Zr8Cr2FePt (space group C222) by GGA-PBEsol -> N(E) within ~0.4 eV of EF 1.314 states/eV per atom, spin polarisation of the electronic states near the Fermi level -2.61 %, ΔE_mix vs. C222 Zr₈Fe₃Pt and C222 Zr₈Cr₃Pt -2.318 meV atom⁻¹
ReO₂F₃ (space group P2₁/c), Cl dopant on an O site (site 2 of 2), 1/16 substitution by HSE (remark: doubtful: it includes the strain energy of another functional's geometry) -> substitutional energy 1.1 eV
SrSb₂ (strontium antimonide) (space group P2₁/m), (010) surface plane, film thickness 6.5 Å by HSE -> computed energy band gap 0.0 eV
NbRuAl2 (space group P4/mmm) by LDA -> N(E) within ~0.4 eV of EF 0.570 states/eV per atom
Rh-Zn-Ga compound RhZn₂Ga (space group P2₁/m), (010) surface plane, film thickness 6.2 Å by GGA-PBEsol -> N(E) within ~0.2 eV of EF 0.523 states/eV per atom
Y-Pt-Pd compound Y₂Pt₃Pd₃ (space group Pmmm) by GGA-PBEsol -> N(E) within ~0.4 eV of EF 0.662 states/eV per atom
Ga₆NP₅ (space group P3m1), neutral Ga vacancy (site 3 of 6), 48-atom host supercell by r2SCAN+rVV10 (remark: doubtful: the moment doesn't fit the electron count, so bands are partly filled on this k-mesh) -> computed E_LUMO − E_HOMO 0.000 eV
Nb-Rh-Zn compound NbRh₂Zn (space group I4/mmm), (100) surface plane, film thickness 4.0 Å by HISS -> computed energy band gap 0.0 eV
NbPtSi (space group Pnma), Zn substituting for Pt, 1 in 8 by r²SCAN -> a 6.444 Å, unit-cell parameter b 3.801 Å, cell parameter along the c axis 7.427 Å, average of the 4 shortest interatomic distances from the doping site 2.468 Å, relative change in volume per atom -0.215 %
Rh4Co5 (space group I4/mmm) by rMS-RPBEl -> total magnetic moment per atom 1.3 μ_B/atom
ScAgH₄Cr₂O₁₀ (space group P-1), neutral O vacancy (site 3 of 5), 36-atom host supercell by GGA-PBEsol (remark: doubtful: differences from other cells or methods may come from unequal k-meshes, smearings or other settings) -> maximum local spin moment 0.744 Bohr magnetons
PtHfS₃Se (space group Pm), two-dimensional structure, number of layers: 2 by r2SCAN+D3(BJ) -> average electron effective mass 0.41 m₀
ordered Rb₀.₅K₂.₅As(11-20) (space group P3m1), film thickness 14.4 Å by HSEsol -> computed lowest direct bandgap 0.331 eV
Ti-V-Rh-Ga compound TiVRhGa (space group F-43m), (110) surface plane, film thickness 10.8 Å by r²SCAN -> N(E) within ~0.2 eV of EF 0.309 states/eV per atom, spin polarisation of the electronic states near the Fermi level 63.69 %, maximum local spin moment 2.431 Bohr magnetons
Ru-Rh compound RuRh₃ (space group I4/mmm), (100) surface plane, film thickness 5.7 Å by GGA-PBEsol -> surface formation energy 3.0 J/m2
Au₂Ca₂PSb (space group P3m1), neutral P vacancy, 24-atom host supercell by r²SCAN (remark: doubtful) -> N(E) within ~0.4 eV of EF 0.166 states/eV per atom
Ba-Zn-Bi compound Ba₂ZnBi₂ (space group Cmc2₁), (100) surface plane, film thickness 7.3 Å by GGA-PBEsol -> mean nearest-neighbor separation 3.019 Å, vertical distance between the film's topmost and bottommost nuclei 6.574 Å, smallest interatomic separation 2.657 Å
Rh-Pt-Bi compound RhPt₂Bi₄ (space group C2/m), (001) surface plane, film thickness 6.1 Å by HSE (remark: doubtful: it includes the strain energy of another functional's geometry) -> surface formation energy 0.9 J/m2
In3ScO6 (space group R-3) by HSE -> formation energy per atom -2.2 eV/atom
Y₂SbTe(110) (space group P4/mmm), film thickness 15.3 Å by r2SCAN+SOC -> E_vac − EF 3.2 eV
Ta-Mo-Co-Al compound TaMoCo₃Al₇ (space group P1), Si dopant on an Al site (next to 10 Al, 1 Mo and 1 Ta), 1/21 substitution by MS-PBEl -> N(E) within ~0.4 eV of EF 0.661 states/eV per atom
Sn₃Pt₂S₁₀ (tin platinum sulfide) (space group C2/m), two-dimensional structure, number of layers: 2 by rVV10 (remark: doubtful) -> average electron effective mass 0.51 m₀
Cd₃MgSe₃Te (space group P3m1), As dopant on a Se site (site 3 of 3), 1/12 substitution by GAM -> substitutional energy 1.9 eV
In₃GaAl₂P₆ (indium gallium aluminum phosphide) (space group Cm), neutral interstitial Cu, 36-atom host supercell by HSE -> computed largest energy gap near the Fermi level 1.641 eV, computed E_LUMO − E_HOMO 0.000 eV
Sr-Ca-Ir compound SrCa₂Ir (space group Cmcm), neutral Ir vacancy, supercell size: 24 atoms, reference: pure elements by LDA (remark: doubtful: it includes the strain energy of another functional's geometry) -> defect formation energy 0.9 eV
Ta₂Hf₂S₅Se₃ (space group P3m1), neutral Se antisite on the S site (site 5 of 5), 36-atom host supercell by HSE06+D3(BJ) -> N(E) within ~0.4 eV of EF 0.280 states/eV per atom
Y-Ru-Ni-Ga compound Y₂RuNiGa₄ (space group Amm2), Ta dopant on an Y site (next to 10 Ga and 3 Ni), 1/8 substitution by r²SCAN -> N(E) within ~0.4 eV of EF 0.559 states/eV per atom
NbInS2 (space group P-6m2), (11-20) surface, 6.6 Å film by GGA-PBEsol -> surface formation energy 1.2 J/m2
MnWO₄ (manganese tungsten oxide) (space group P-1), Cr dopant on a Mn site, 1/6 substitution by GGA-PBEsol -> a 4.652 Å, unit-cell parameter b 5.528 Å, cell parameter along the c axis 5.585 Å, average of the 6 shortest interatomic distances from the doping site 1.981 Å, relative change in volume per atom -0.330 %
ordered IrGa₀.₇₅Al₀.₂₅ (space group P4/mmm), neutral interstitial He, 32-atom host supercell by r²SCAN -> maximum atomic displacement in the host lattice 0.767 Å
Fe-Co compound FeCo₅ (space group Cmmm), (010) surface plane, film thickness 15.8 Å by HSE -> N(E) within ~0.2 eV of EF 0.351 states/eV per atom, maximum local spin moment 3.308 Bohr magnetons
ZrHf₃S₇Se (space group Pm) by DD-RSH-CAM -> computed largest energy gap near the Fermi level 1.721 eV, computed E_LUMO − E_HOMO 1.721 eV